DFT results

formula; case; functional; remark; thermodynamically stable charge state with E_F at the 4H-SiC valence band maximum [e]; lowest-formation-energy charge state at the 4H-SiC conduction band minimum [e]
carbon substituting for silicon with added hydrogen close to the interface of SiO2 with the (0001) and (000-1) faces of 4H-SiC; 4H-SiC(0001) Si-face/SiO2, interface no. 1, 0.8 Å on the semiconductor side; TASK; "one site in one model; shallow levels aren't counted; the passivant doesn't stay bonded at the defect"; 1; -1